At the r2SCAN meta-GGA level, a Ti₂VN₃(101̄) slab in C2/m shows an electron work function of 2.9 eV. At the r²SCAN+rVV10 level, KBiO3 in R-3 shows a magnetic moment of 0.0 Bohr magnetons per atom. According to HSE06 hybrid DFT, Na₈SrZnW₂N₈ in P1 has a mean atomic volume of 15 Å³ per atom. At the r²SCAN+rVV10 level, ScAs2I9 in P1 shows a bulk modulus of 15 GPa. According to r²SCAN+U+rVV10, O1-cobalt dioxide in P3̄m1 has a sliding energy barrier of 1.48 meV/Å². At the G₀W₀@r²SCAN level, Ca2ScAlO5 in Pnma shows a calculated fundamental band gap from G₀W₀ of 5.94 eV. At the HSE06 hybrid DFT level, GeSiSb₂As₂ in Pnma shows a calculated E_gap of 1.6 eV. According to r2SCAN meta-GGA, ZnGaAlGeN₄ in P2₁ has a ΔE_f of -0.7 eV/atom. According to G0W0 with spin-orbit coupling, KAsF₆ (potassium hexafluoroarsenate) in R3̄ has a calculated E_gap of 11.1 eV. At the HSE06 hybrid DFT level, La2Bi4O9 in P1 shows a calculated E_gap of 3.3 eV. At the r²SCAN+rVV10 level, a (112̄0) slab of (SF₆)(F₂) in R3̄ shows a specific surface energy of 0.1 J/m^2. At the r²SCAN+rVV10 level, a CsAc₃Sb₂S₂(0001) slab in R3̄m shows an E_vac − E_VBM of 0.9 eV. According to r²SCAN+rVV10, Li3PoF in Pm-3m has a mean atomic volume of 16 Å³ per atom. At the r2SCAN meta-GGA level, YNiGe in I4₁md shows a bulk modulus of 111 GPa. At the the study of adsorption in HSE06 (starting from r²SCAN's structures) level, a (101) slab of Nb₂O₅ (niobia) in C2/c shows a HSE06 adsorption energy of H₂O of -0.85 eV, a HSE06 adsorption energy of NH₃ of -1.14 eV and a HSE06 adsorption energy difference (H₂O minus NH₃) of 0.29 eV. At the r2SCAN meta-GGA level, an AcSn₃(101̄2) slab in P6₃/mmc shows a specific surface energy of 0.5 J/m^2. According to r²SCAN+rVV10, the (11-20) surface of LiMgSb in P63mc has a specific surface energy of 0.7 J/m^2. According to r2SCAN meta-GGA, Na4RuIr3Ge4 in P-42m has a ΔE_f of -0.4 eV/atom. According to r²SCAN+rVV10, the (010) surface of K5SnO3 in C2/m has a specific surface energy of 0.3 J/m^2. At the HSE06 hybrid DFT level, Tl₁₆La₇UCl₄₀ in Cm shows a calculated E_g (with SOC) of 2.24 eV. At the HSE06+D3 level, CuTaN₂ (copper tantalum nitride) in I4̄2d shows a ΔE_f of -0.5 eV/atom. According to HSE06 hybrid DFT, Li₃Cu₂AlSi₂S₈ in Pma2 has a mean atomic volume of 19 Å³ per atom. According to r²SCAN+rVV10, Nb₂PdSe₆ in C2/m has a sliding energy barrier of 5.07 meV/Å² and an energy barrier for interlayer sliding at the more resistant gap if two exist of 5.07 meV/Å². At the r2SCAN meta-GGA level, PdPtSe₂ in P4₂/m shows a ΔE_f of -0.4 eV/atom.